{"compound": "VNi3(001) (I4/mmm)/sodium tetrafluoroaluminate (010) (Cmcm) interface", "method": "r²SCAN+rVV10", "shortest interatomic distance across the interface [Å]": 2.34, "interfacial dipole energy [eV]": 2.30}
{"compound": "niobium diarsenide (20-1) (C2/m) contact to Ba2ZnAs2(010) (Ibam)", "method": "r²SCAN+rVV10 with HSE06 band edges", "remark": "this method failed a lab check: a barrier's change between two metals on one substrate", "n-type Schottky barrier height [eV]": 0.788, "p-type Schottky barrier height [eV]": 0.328}
{"compound": "aluminum arsenide (110) (F-43m)/silicon(110) (Fd-3m) interface, coincidence cell 3", "method": "r²SCAN+rVV10", "ideal work of separation [J m-2]": 1.88, "shortest interatomic distance across the interface [Å]": 2.38, "interfacial dipole energy [eV]": -0.439}
{"compound": "triiron silicide (111) (Fm-3m) contact to lanthanum oxyselenide (0001) (P-3m1)", "method": "r²SCAN+rVV10 with HSE06 band edges", "remark": "this method failed a lab check: a barrier's change between two metals on one substrate", "n-type Schottky barrier height [eV]": 1.30, "p-type Schottky barrier height [eV]": 1.96}